DFT results

compound & space group & case & method & remark & result & observed \\
\hline
CuRh$_{2}$MgB & P4/mmm & on the lattice of MgRh2PtB & r²SCAN & - & basal-plane resistivity due to electron-phonon scattering at room temperature 50.28 μΩ·cm; phonon-limited resistivity along the c axis at room temperature 44.64 μΩ·cm; λ 0.238; electron mean free path at room temperature 12.91 nm & - \\
CaZrB$_4$ & P6/mmm, hexagonal & - & r²SCAN & - & basal-plane resistivity due to electron-phonon scattering at room temperature 14.87 μΩ·cm; λ 0.364; electron mean free path at room temperature 10.90 nm & - \\
HfZr$_2$C$_2$ & R$\bar{3}$m, rhombohedral & same cell size and shape as HfTi$_2$C$_2$ & GGA-PBEsol & - & basal-plane resistivity due to electron-phonon scattering at room temperature 14.27 μΩ·cm; phonon-limited resistivity along the c axis at room temperature 18.68 μΩ·cm; λ 0.174; electron mean free path at room temperature 13.31 nm & - \\
SrCu$_3$Zn$_2$ & P6/mmm, hexagonal & - & r²SCAN & - & basal-plane resistivity due to electron-phonon scattering at room temperature 12.20 μΩ·cm; phonon-limited resistivity along the c axis at room temperature 5.387 μΩ·cm; λ 0.328; electron mean free path at room temperature 13.03 nm & - \\
Ta2V2C3 & R3m & on the lattice of Ta2Nb2C3 & r²SCAN & doubtful & basal-plane resistivity due to electron-phonon scattering at room temperature 181.8 μΩ·cm; phonon-limited resistivity along the c axis at room temperature 229.1 μΩ·cm; λ 0.931; electron mean free path at room temperature 2.611 nm & - \\
Pt2Zn2Si & P-3m1 & on the lattice of Pt2Zn2Ge & GGA-PBEsol & - & basal-plane resistivity due to electron-phonon scattering at room temperature 11.72 μΩ·cm; phonon-limited resistivity along the c axis at room temperature 21.93 μΩ·cm; λ 0.458; electron mean free path at room temperature 8.238 nm & - \\
Cu$_3$Ag & I4/mmm, tetragonal & same cell size and shape as Pd$_3$Ag & r²SCAN & - & basal-plane resistivity due to electron-phonon scattering at room temperature 6.193 μΩ·cm; phonon-limited resistivity along the c axis at room temperature 6.334 μΩ·cm; λ 0.416; electron mean free path at room temperature 13.45 nm & - \\
rock salt zirconium(III) nitride & Fm$\bar{3}$m, cubic & +1.2% axial strain in the [001] direction & GGA-PBEsol & - & basal-plane resistivity due to electron-phonon scattering at room temperature 11.18 μΩ·cm; phonon-limited resistivity along the c axis at room temperature 12.90 μΩ·cm; λ 0.706; electron mean free path at room temperature 5.833 nm & unstrained ZrN (Fm-3m): resistivity = 14 μΩ cm (298 K), electron–phonon coupling constant = 0.67; unstrained ZrN (rock-salt, Fm-3m): resistivity = 13.6 μΩ cm (bulk, approximate) \\